Calculated properties

[MACE-MPA-0 (machine-learned potential)] CsRbLi2Te2 in P4mm (remark: without LO-TO splitting): highest phonon wavenumber at q = 0 (without LO–TO splitting) = 286 cm-1
[PBEsol0] Pb3SSe2 in P-3m1, (0001) plane strained biaxially by +1.5%, remaining dimensions unchanged: calculated energy gap = 1.23 eV